DFT results

formula, symmetry, case, method, remark, average nearest-neighbor distance [Å], slab thickness between the outermost nuclei [Å], shortest nearest-neighbor distance [Å]
tin sesquiselenide (Sn2Se3), No. 62, "(010) slab, 8.0 Å thick layer", r2SCAN, -, 2.573, 7.883, 2.495
Li2BrI(110) surface, No. 122, 6.4 Å thick layer, HSE06, -, 2.508, 4.768, 2.418
PuPd2Si2(100) surface, No. 139, 4.0 Å thick layer, PBEsol, not the ground state, 2.485, 2.243, 2.375
SmRh, Pm-3m, "(110) surface, 9.7 Å film", PBEsol, -, 2.829, 7.506, 2.747